Computed values

GGA-PBEsol run on orthorhombic yttrium niobium nitride YNbN2 (Pnma), (010) face, 6.5 Å slab finished: density of states within about 0.2 eV of the Fermi level = 0.504 states/eV per atom
OFR2 run on trigonal intermetallic NiCuSn2 (P-3m1) finished: density of states within about 0.2 eV of the Fermi level = 0.402 states/eV per atom, mean Fermi velocity = 8.402 10⁵ m/s
BEEF-vdW run on MnFeCoNi (P3m1) finished: density of states within about 0.2 eV of the Fermi level = 1.300 states/eV per atom, mean Fermi velocity = 2.430 10⁵ m/s, spin polarisation near the Fermi level = -23.33 %, largest spin moment on one atom = 1.447 μB
HSE run on orthorhombic intermetallic Au3In3Sn2 (Pmm2), (110) face, 7.1 Å slab finished: density of states within about 0.2 eV of the Fermi level = 0.384 states/eV per atom